First-principles data

PtSnV<sub>2</sub>Se<sub>8</sub> in C2/m / DFT (LDA) (remark: doubtful: it includes the strain energy of another functional's geometry) / formation energy from the elements -0.42 eV/atom
trirutile Li<sub>2</sub>GeF<sub>6</sub> / rev-vdW-DF2 (remark: doubtful: it includes the strain energy of another functional's geometry) / formation energy from the elements -2.74 eV/atom